Computed values

crystal	system	theory	remark	oxygen-17 quadrupolar coupling C_Q [MHz]
non-crystalline InGaZnO4	O atom (bonded to 2 In and 2 Zn; 3.41 Å from the defect) at interstitial H (charge -1; as a hydroxyl; nearest metals Zn at 2.3 Å, Ga at 2.4 Å, Zn at 2.6 Å, Ga at 2.7 Å and Zn at 2.7 Å)	HSE06 on r²SCAN geometries	such values missed their lab check; a learned potential made the glass; the structure isn't a minimum in HSE06; it may ionize in a larger cell; metals trap two of the electrons, and in HSE06 such forms are almost never as stable as charge +1; includes a lasting rearrangement of the glass	1.79